Calculated properties

In the lab, CuBr (F-43m) shows a bulk modulus of 39 GPa (zincblende).
Task: estimate the GGA-PBEsol result for zincblende copper monobromide.
Answer: bulk modulus 54 GPa

Task: estimate the PET-OMAD-S (machine-learned potential) result for CaInGe in P3m1.
Answer: bulk modulus 36 GPa

Task: estimate the HISS result for HfZn3 in Pm-3m.
Answer: bulk modulus 107 GPa

Q: What does HSE give for CoNiCd2 in P4/mmm?
A: The bulk modulus is 124 GPa.

Q: What does GGA-PBEsol give for SnSi5 in P3m1?
A: The bulk modulus is 79 GPa.

Task: estimate the HSE result for ZrCuSi in P-6m2.
Answer: bulk modulus 140 GPa

Q: What does MACE-MPA-0 (machine-learned potential) give for Na2HfWO6 in R-3?
A: The bulk modulus is 124 GPa.

Task: estimate the HSE result for ScNi4Ga in Cmmm.
Answer: bulk modulus 159 GPa

Q: What does HSE06+D3(BJ) give for Te4Sb3AsBr4 in Cm?
A: The bulk modulus is 25 GPa.

Task: estimate the PET-MAD-S 1.6 (machine-learned potential) result for ScZr2N in Cmmm.
Answer: bulk modulus 100 GPa

Task: estimate the GGA-PBEsol result for Hf5Sc3In in Fmm2.
Answer: bulk modulus 89 GPa

Task: estimate the SevenNet-0 (machine-learned potential) result for Ca3Sn2PbSe6 in C2/m.
Answer: bulk modulus 46 GPa

Q: What does Stillinger-Weber (force field) give for ordered CdS0.5Se0.25Te0.25 in I-4?
A: The bulk modulus is 54 GPa.

Q: What does rVV10 give for GaSbSe4 in P-42c?
A: The bulk modulus is 15 GPa.

Q: What does PET-MAD-S 1.6 (machine-learned potential) give for lithium tetraselenophosphate (Li3PSe4) in Pmn21?
A: The bulk modulus is 28 GPa.

Q: What does PET-MAD-S 1.6+D3(BJ) (machine-learned potential) give for CdHg5Se2Te4 in C2?
A: The bulk modulus is 43 GPa.